{"formula": "reaction HOCl + GeH(GeH3)3 → HCl + Ge(OH)(GeH3)3 in aqueous solution", "case": "undissociated solutes at 1 mol L⁻¹ in pure water, no explicit solvent molecules", "xc": "r²SCAN-D4/SMD//B3LYP-D4", "remark": "checked against only a few measurements", "Gibbs energy of reaction at 25 °C [kJ/mol]": -263.9}
{"formula": "the aqueous reaction H2O + SnF3(OSi(OH)3) → Si(OH)4 + SnF3(OH)", "case": "undissociated molecules at 1 mol/L in pure water, no explicit solvent", "xc": "ωB97M-V/C-PCM//B3LYP-D4", "remark": "checked against only a few measurements", "Gibbs energy of reaction at 25 °C [kJ/mol]": -7.7}
{"formula": "reaction H3PO4 + Sn(OH)3(OSnF3) → SnF3(OP(O)(OH)2) + Sn(OH)4 in aqueous solution", "case": "undissociated solutes at 1 mol L⁻¹ in pure water, no explicit solvent molecules", "xc": "ωB97M-V/C-PCM//B3LYP-D4", "remark": "checked against only a few measurements", "Gibbs energy of reaction at 25 °C [kJ/mol]": 13.1}
{"formula": "reaction H2O2 + Sc(OH)2(OScF(OH)(H2O))(H2O) → ScF(OH)(OOH)(H2O) + Sc(OH)3(H2O) in water", "case": "undissociated solutes at 1 mol L⁻¹ in pure water, no explicit solvent molecules", "xc": "r²SCAN-D4/SMD//B3LYP-D4", "remark": "checked against only a few measurements", "Gibbs energy of reaction at 25 °C [kJ/mol]": 18.1}
{"formula": "reaction HBr + Cd(OH)(SeH)(H2O)2 → CdBr(OH)(H2O)2 + SeH2 in aqueous solution", "case": "undissociated solutes at 1 mol L⁻¹ in pure water, no explicit solvent molecules", "xc": "ωB97M-V/SMD//B3LYP-D4", "remark": "checked against only a few measurements", "Gibbs energy of reaction at 25 °C [kJ/mol]": -48.2, "electronic energy of reaction [kJ/mol]": -48.5}
{"formula": "the aqueous reaction HF + SiH2(OH)(GeH3) → SiHF(OH)(GeH3) + H2", "case": "undissociated molecules at 1 mol/L in pure water, no explicit solvent", "xc": "ωB97M-V/C-PCM//B3LYP-D4", "remark": "checked against only a few measurements", "Gibbs energy of reaction at 25 °C [kJ/mol]": -117.8}
{"formula": "reaction CH3C(O)OOH + SiF2(OH)(GeH3) → CH3COOH + SiF2(OH)(OGeH3) in aqueous solution", "case": "undissociated solutes at 1 mol L⁻¹ in pure water, no explicit solvent molecules", "xc": "PBE0-D3(BJ)/SMD//B3LYP-D4", "remark": "checked against only a few measurements", "Gibbs energy of reaction at 25 °C [kJ/mol]": -453.7}
{"formula": "aqueous reaction H3PO4 + Sc(OH)2(NHScF(OH)(H2O))(H2O) → ScF(OH)(OP(O)(OH)2)(H2O) + Sc(OH)2(NH2)(H2O)", "case": "undissociated solutes at 1 mol L⁻¹ in pure water, no explicit solvent molecules", "xc": "ωB97M-V/SMD//B3LYP-D4", "remark": "checked against only a few measurements", "Gibbs energy of reaction at 25 °C [kJ/mol]": -99.8, "electronic energy of reaction [kJ/mol]": -99.7}
{"formula": "the aqueous reaction H2O + Ge(OH)2(GeH3)(OGeH3) → GeH3(OH) + Ge(OH)3(GeH3)", "case": "undissociated molecules at 1 mol/L in pure water, no explicit solvent", "xc": "ωB97M-V/C-PCM//B3LYP-D4", "remark": "checked against only a few measurements", "Gibbs energy of reaction at 25 °C [kJ/mol]": -2.5}
{"formula": "reaction S(O)2(OH)(OOH) + GeH4 → H2SO4 + GeH3(OH) in aqueous solution", "case": "undissociated solutes at 1 mol L⁻¹ in pure water, no explicit solvent molecules", "xc": "ωB97M-V/SMD//B3LYP-D4", "remark": "checked against only a few measurements", "Gibbs energy of reaction at 25 °C [kJ/mol]": -378.2, "electronic energy of reaction [kJ/mol]": -383.9}
{"formula": "aqueous H2O2 + Si(OH)3(OSiF2(OH)) reaction that gives SiF2(OH)(OOH) + Si(OH)4", "case": "undissociated solutes at 1 mol L⁻¹ in pure water, no explicit solvent molecules", "xc": "LC-ωPBE-D3(BJ)/SMD//B3LYP-D4", "remark": "checked against only a few measurements", "Gibbs energy of reaction at 25 °C [kJ/mol]": 37.5}
{"formula": "the aqueous reaction CH3COOH + Si(OH)(NHSiH3)3 → Si(OH)(NHSiH3)2(OC(O)(CH3)) + SiH3(NH2)", "case": "undissociated molecules at 1 mol/L in pure water, no explicit solvent", "xc": "r²SCAN-D4/SMD//B3LYP-D4", "remark": "checked against only a few measurements", "Gibbs energy of reaction at 25 °C [kJ/mol]": -16.9}